Simulation summary

- Nb2Ba4O9 (#174): r2SCAN K0 81 GPa